DFT results

* rhombohedral TlIrI6 [R-3m]: rev-vdW-DF2 density 5.57 g cm⁻³, ΔE vs. competing phases 141 meV atom⁻¹
* hexagonal SrHg3 [P63/mmc]: r²SCAN+rVV10 density 10.86 g cm⁻³, ΔE vs. competing phases -18 meV atom⁻¹, cohesive energy (E_coh) 1.52 eV atom⁻¹, total density of states (TDOS) at EF 0.50 per eV per atom